Calculated properties

| compound | symmetry | system | theory | result |
|---|---|---|---|---|
| Cd$_{2}$TaAlB$_{8}$ | P6/mmm, hexagonal | - | AM05 | volume 10 Å³/atom |
| SRO | I4/mcm, tetragonal | uniaxial strain ∥ [001]: -1% | MACE-MPA-0 (machine-learned potential) | lowest optical phonon at the zone centre (negative if imaginary) -71.24 cm⁻¹ |
| CuAsSe | P-3m1 | - | DFT (PBEsol) | bulk modulus 75 GPa |
| calcium tungsten oxide | I4$_{1}$/a, tetragonal | - | PET-OMat-S (machine-learned potential) | lowest optical phonon at the zone centre (negative if imaginary) 69.39 cm⁻¹ |